Simulation summary

hexagonal Zr4ZnC2Bi (P-6m2, no. 187)
functional: DFT-PBEsol
R(589 nm): 48.60 %
n at 589 nm: 2.671
extinction coefficient κ (λ = 589 nm): 2.704
n at 193 nm: 1.824
extinction coefficient κ (λ = 193 nm): 2.341

tetragonal AgSbSe2 (P4mm, no. 99)
functional: TM
R(589 nm): 56.62 %
n at 589 nm: 2.032
extinction coefficient κ (λ = 589 nm): 3.089
n at 193 nm: 1.272
extinction coefficient κ (λ = 193 nm): 1.770

tetragonal Ba2BiPbS6 (P4/mmm, no. 123)
functional: DFT-r2SCAN
R(589 nm): 20.87 %
n at 589 nm: 2.198
n at 193 nm: 1.431
extinction coefficient κ (λ = 193 nm): 1.685

cotunnite HfO2 (Pnma)
functional: G0W0+BSE
R(589 nm): 16.00 %
n at 589 nm: 2.333
measured: HfO2 (phase not stated): refractive index 1.95 (infrared)